Simulation summary

formula & space group & case & method & remark & result \\
\hline
Ga1 In1 O4 Zn1 & #10 & Vac$_{O}$-Hf$_{In}$ pair, cation-ordered cell, In site with 6 O neighbours (mean In–O 2.19 Å), O site with 1 Ga + 3 In neighbours (mean 2.15 Å), total moment 1 μB at q = +2 and 0 μB at q = +1, metastable configuration at q = +1 & HISS & one charge is never the lowest (negative U); the pair isn't bound at some charges; such barriers missed their lab check, and real ones can be far lower & classical barrier for electron capture at charge state +2 (configuration-coordinate diagram) 0.01 eV; E$_{b}$ (Marcus), electron capture, q = +2 0.02 eV; hole capture barrier E$_{b}$ (classical, CCD, initial charge state q = +1) 0.86 eV; Marcus hole-capture barrier, q = +1 1.02 eV \\
monoclinic HfO$_{2}$ & #14 & Hf$_{i}$, total magnetic moment 0 μB for q = +4 and 1 μB for q = +3 & r2SCAN & the host also self-traps holes; such barriers missed their lab check, and real ones can be far lower & hole capture barrier E$_{b}$ (classical, CCD, initial charge state q = +3) 0.98 eV; Marcus hole-capture barrier, q = +3 0.89 eV \\
Ga1 N1 & - & Ga$_{N}$, total magnetic moment 2 μB for q = +2 and 3 μB for q = +1 & r2SCAN & the carrier changes its orbital on the way; such barriers missed their lab check, and real ones can be far lower & classical barrier for electron capture at charge state +2 (configuration-coordinate diagram) 0.34 eV; E$_{b}$ (Marcus), electron capture, q = +2 0.59 eV; Marcus hole-capture barrier, q = +1 0.00 eV \\
zinc-blende SiGe & - & Y$_{Si}$, alloy with ordered site occupancy, spin-only moment 1 μ_B at charge state 0, 0 μ_B at charge state -1 & r2SCAN & from an extrapolated curve; such barriers missed their lab check, and real ones can be far lower & hole capture barrier E$_{b}$ (classical, CCD, initial charge state q = -1) 0.01 eV \\
α-quartz SiO2 & P3221 & Bi on Si's site, net spin 0 μB at charge +1 and 1 μB at charge 0 & HISS & such barriers missed their lab check, and real ones can be far lower & hole capture barrier E$_{b}$ (classical, CCD, initial charge state q = 0) 0.35 eV; Marcus hole-capture barrier, q = 0 0.32 eV \\
m-ZrO$_{2}$ & - & F$_{i}$, total magnetic moment 2 μB for q = +1 and 1 μB for q = 0, metastable configuration at q = 0 & HISS & the same atoms are lower as another defect; from an extrapolated curve; such barriers missed their lab check, and real ones can be far lower & classical barrier for electron capture at charge state +1 (configuration-coordinate diagram) 1.57 eV; E$_{b}$ (Marcus), electron capture, q = +1 1.66 eV \\
4H-SiC & P63mc & Re on Si's site, on the hexagonal site of Si, net spin 1 μB at charge 0 and 0 μB at charge -1 & DD-r2SCAN & such barriers missed their lab check, and real ones can be far lower & classical barrier for electron capture at charge state 0 (configuration-coordinate diagram) 0.25 eV; E$_{b}$ (Marcus), electron capture, q = 0 0.21 eV \\
β-Si$_{3}$N$_{4}$ & #176 & Nb$_{Si}$, total magnetic moment 1 μB for q = 0 and 2 μB for q = -1 & r2SCAN & from an extrapolated curve; such barriers missed their lab check, and real ones can be far lower & classical barrier for electron capture at charge state 0 (configuration-coordinate diagram) 0.27 eV; hole capture barrier E$_{b}$ (classical, CCD, initial charge state q = -1) 2.27 eV \\
Hf1 O4 Zr1 & #7 & Co$_{Hf}$, total magnetic moment 4 μB for q = -1 and 3 μB for q = -2 & HSE06 & a real capture probably passes through an excited state; the host also self-traps holes; such barriers missed their lab check, and real ones can be far lower & hole capture barrier E$_{b}$ (classical, CCD, initial charge state q = -2) 0.36 eV; Marcus hole-capture barrier, q = -2 0.19 eV \\
Si & - & Vac$_{Si}$-As$_{Si}$ pair, total magnetic moment 0 μB for q = +1 and 1 μB for q = 0 & HSE06 & such barriers missed their lab check, and real ones can be far lower & hole capture barrier E$_{b}$ (classical, CCD, initial charge state q = 0) 0.01 eV; Marcus hole-capture barrier, q = 0 0.00 eV \\
hafnon (HfSiO$_{4}$) & - & Vac$_{Si}$, total magnetic moment 2 μB for q = 0 and 1 μB for q = -1 & DD-r2SCAN & the same atoms are lower as another defect; from an extrapolated curve; such barriers missed their lab check, and real ones can be far lower & classical barrier for electron capture at charge state 0 (configuration-coordinate diagram) 2.29 eV; hole capture barrier E$_{b}$ (classical, CCD, initial charge state q = -1) 0.77 eV \\
O1 Zn1 & - & Vac$_{Zn}$, total magnetic moment 3 μB for q = +1 and 2 μB for q = 0 & DD-r2SCAN & the carrier changes its orbital on the way; from an extrapolated curve; such barriers missed their lab check, and real ones can be far lower & hole capture barrier E$_{b}$ (classical, CCD, initial charge state q = 0) 0.00 eV \\